Simulation summary

monoclinic hafnium oxide, interstitial B atom (Bᵢ), charge 0, spin 1/2, about C1 symmetry, nucleus: Hf with 7 O at 2.10 to 2.21 Å and 1 B at 2.36 Å, 2.36 Å from the atom with the most spin; HSE06 hybrid DFT (remark: hardly checked against measurements for such a metal; this charge is never the stable one; the orbital term is left out, and may be large; the isotropic part lacks core polarization); ¹⁷⁷Hf HFC principal value Aii (lowest in magnitude): -2.52 MHz; ¹⁷⁷Hf A-tensor eigenvalue of intermediate magnitude: -24.9 MHz; largest-magnitude principal value of the ¹⁷⁷Hf hyperfine tensor: -34.3 MHz